formula & system & theory & remark & computed mean energy of the lowest majority-spin impurity band in the gap (above the valence band edge) [eV] & computed bottom of the lowest majority-spin impurity band in the gap (above the valence band edge) [eV] & computed top of the lowest majority-spin impurity band in the gap (above the valence band edge) [eV] & occupation of the lowest in-gap majority-spin impurity band [%] & share on Al of the lowest majority-spin impurity band in the gap [%] & share on Al's neighbors of the lowest majority-spin impurity band in the gap [%] \\
\hline
3C-SiC:Al (F-43m, [Al] = 1.5×10²¹ cm⁻³, 3.12% of C sites) & neutral dopants on a regular lattice, r2SCAN cell of the dopant-free crystal, SOC off & LAK on r²SCAN geometries & not checked against measurements; the valence band edge is ill-defined & 0.76 & 0.60 & 1.23 & 100 & 21 & 32 \\